First-principles data

We ran r2SCAN+D4 on 1T-ZrTe2 (P-3m1) and found that its exfoliation energy per unit area without the van der Waals term is 6 meV/Å².

We ran r2SCAN+D4 on Ta2Te3 (C2/m) and found that its exfoliation energy per unit area without the van der Waals term is 5.2 meV/Å².

When MnRhBi3 (Cmmm) is calculated with r2SCAN+rVV10, the exfoliation energy per unit area without the van der Waals term is 13.8 meV/Å².